First-principles data

We ran r2SCAN+rVV10 on ferroelectric t-PbTiO3(001) (P4mm) between (001)-oriented chromium plates with no voltage across them (16 cation planes thick, ending in TiO2 below and PbO above, bcc Cr strained to fit the film, abrupt single-domain model) (remark: not checked against measurements; carriers spilled into the film in r2SCAN+rVV10, so barriers and fields reflect a pinned band edge, not the interface) and found that its voltage on the top electrode that makes both polarities equally stable (to first order) is -0.48 V.